Simulation summary

## CdHg2SeTe2 (Cmc21)
GGA-PBEsol results
bulk modulus: 44 GPa

## Li2FrAs (Pmmn, no. 59)
BLYP results
volume: 30 Å³ per atom

## Ba3Ge2Si2 (Immm), neutral Si vacancy, 35-atom cell
r²SCAN results
density of states within about 0.4 eV of the Fermi level: 0.413 states/eV per atom

## (001)-oriented PtRu6Ta5 surface (Immm, no. 71), film 12.7 angstroms in thickness
r²SCAN results
mean distance to the nearest neighbour: 2.624 Å
distance between the film's outermost nuclei: 11.05 Å
shortest distance between two atoms: 2.513 Å

## ordered Hg0.25Zn0.75Te (P1, no. 1), Se_{Te} center (site 4 of 4), substituted fraction x = 1/16
r²SCAN results
lattice constant a: 4.373 Å
lattice constant b: 7.598 Å
lattice constant c: 7.597 Å
mean distance from the doped site to its 4 nearest neighbours: 2.565 Å
change in volume per atom: -1.251 %

## CaMg4La5 (P4/mmm)
HSE results
remark: doubtful: it includes the strain energy of another functional's geometry
formation energy: -0.1 eV per atom

## InZnBa2 (I4/mmm, no. 139)
GGA-PBEsol results
elastic constant C33: 40.17 GPa
elastic constant C44: 21.85 GPa
Poisson's ratio (Hill average): 0.236
longitudinal speed of sound in a polycrystal: 2.940 km/s
transverse speed of sound in a polycrystal: 1.728 km/s
elastic Debye temperature: 175.4 K

## MnCo2Ni2Pt3 (Cm)
r²SCAN results
magnetic moment: 1.3 μB per atom

## Ba3Rh2BiO9 (P-3m1), neutral C interstitial, 30-atom cell
rSCAN results
theoretical widest gap near the Fermi level: 0.363 eV
theoretical gap between filled and empty levels: 0.000 eV

## ZnAgCuSiSe2Te2 (C2, no. 5)
PET-OMAD-S (machine-learned potential) results
bulk modulus: 57 GPa

## CaH2CdO2Cl2 (P3m1, no. 156), neutral Cd_{Ca} center, 32-atom host supercell, chemical potentials taken from the elemental phases
HSE results
formation energy: 4.1 eV

## ordered In0.6Al0.4Sb (Cm, no. 8), neutral V_{Al} center, supercell of 30 atoms
r²SCAN results
mean outward shift of the defect site's first shell of neighbours: -0.298 Å
largest shift of a host atom: 0.422 Å

## InVO4 (indium vanadate) (Cmcm, no. 63), Se_{V} center, substituted fraction x = 1/6
r²SCAN results
substitution energy: 7.9 eV

## (11-20)-oriented GaCuMn surface (P6_3/mmc, no. 194), film 8.2 angstroms in thickness
r²SCAN results
mean distance to the nearest neighbour: 2.511 Å
distance between the film's outermost nuclei: 6.532 Å
shortest distance between two atoms: 2.378 Å

## ZnRhSb (F-43m, no. 216), Si_{Sb} center, substituted fraction x = 1/8
rev-vdW-DF2 results
density of states within about 0.4 eV of the Fermi level: 0.548 states/eV per atom

## MnTe (manganese telluride) (I-4m2, no. 119), Sb_{Te} center, substituted fraction x = 1/16
r²SCAN results
remark: doubtful
largest spin moment on one atom: 4.346 μB

## (11-20)-oriented AgBaP surface (P6_3/mmc, no. 194), film 8.9 angstroms in thickness
HSE results
mean distance to the nearest neighbour: 2.729 Å
distance between the film's outermost nuclei: 6.721 Å
shortest distance between two atoms: 2.447 Å

## Fe5Si3 (P63/mcm), Sb substituting for Fe (15-fold site), 1 in 20
r2SCAN+rVV10 results
substitution energy: 2.9 eV

## Ga2CrS4 (P-3m1, no. 164)
rVV10 results
volume: 21 Å³ per atom

## NiPd2Te2 (Ibam, no. 72)
BEEF-vdW results
density of states within about 0.2 eV of the Fermi level: 0.589 states/eV per atom

## Zn2LaBaSi2 (P-3m1, no. 164), Ga_{Zn} center, substituted fraction x = 1/8
HSE results
density of states within about 0.4 eV of the Fermi level: 0.402 states/eV per atom

## InCl3 (indium(III) chloride), Ti_{In} center in a sheet, substituted fraction x = 1/8
HSE03 results
ionization energy: 7.0 eV

## CuGaSn (R-3m)
PET-OMAD-S (machine-learned potential) results
formation energy: 0.0 eV per atom

## AlCu2Ni3 (P-3, no. 147), neutral V_{Al} center, supercell of 36 atoms
HSE results
density of states within about 0.4 eV of the Fermi level: 0.259 states/eV per atom
spin polarisation near the Fermi level: -23.74 %
net spin moment of the cell: 7.843 μB
largest spin moment on one atom: 0.937 μB

## Al8Fe4Hf (I4/mmm, no. 139), Zn_{Al} center (12-fold site), substituted fraction x = 1/32
MACE-MPA-0 (machine-learned potential) results
substitution energy: 0.6 eV

## (001)-oriented Ti2NiO5 surface (Cmcm, no. 63), film 9.8 angstroms in thickness
r²SCAN results
largest spin moment on one atom: 1.645 μB

## (100)-oriented Sn3Ge2Si surface (I-4m2, no. 119), 8.6 Å thick hydrogen-passivated film
HSE results
theoretical smallest direct gap: 1.502 eV

## monoclinic ferric arsenate (P2_1/c, no. 14), Ni_{Fe} center, substituted fraction x = 1/8
r²SCAN results
remark: not the ground state
largest spin moment on one atom: 3.976 μB

## Hf4TiZn5 (P4/mmm), (110) surface, 9.1 Å film
GGA-PBEsol results
work function: 4.3 eV

## SnZrS4, Ga_{Sn} center in a sheet, substituted fraction x = 1/6
HSE results
theoretical widest gap near the Fermi level: 1.237 eV
theoretical gap between filled and empty levels: 0.000 eV

## (100)-oriented CoYSi surface (P4/nmm, no. 129), film 7.8 angstroms in thickness
r²SCAN results
work function: 3.4 eV

## (100)-oriented Ni7Fe5 surface (C2/m, no. 12), film 10.5 angstroms in thickness
r²SCAN results
magnetic moment: 1.6 μB per atom